Simulation summary

According to r2SCAN meta-GGA, an Ir2 La2 O1(331) slab (space group Fd$\bar{3}$m) has a surface energy σ of 1.18 J/m².

According to r2SCAN meta-GGA, Te2 Th1 (space group Pnma) has a K$_{0}$ of 65 GPa.

At the r2SCAN+rVV10 level, Ir2 P3 Sb1 (space group P2$_{1}$) shows a magnetization M of 0.00 μB/atom.

According to r2SCAN+rVV10, Al3 Cu1 N5 P1 (space group C222$_{1}$) has a modulus of rigidity of 125 GPa and a Young's modulus of elasticity of 315 GPa.